* MoSnSr2O6 [P2_1/c], Sr 3d photoelectron line, reference: strontium, in space group 225: r²SCAN core-electron binding energy (CEBE) measured from the VB top 133.32 eV, ΔBE -0.88 eV, initial-state core-level shift -2.02 eV, final-state contribution to the core-level shift 1.14 eV
* Ag2CrV2S6 [C2/m]: r²SCAN (remark: has imaginary modes; may be too low, without LO-TO splitting) high-frequency edge of the phonon DOS 426 cm^-1